compound  symmetry  case  functional  average Si–Si bond length over 4 bonds to the defect Si [angstrom]
4H-SiC  P63mc  Si on C's site next to a vacancy of C, 4H polytype, charge -1, C1 symmetry  PBEsol at r²SCAN's lattice  2.194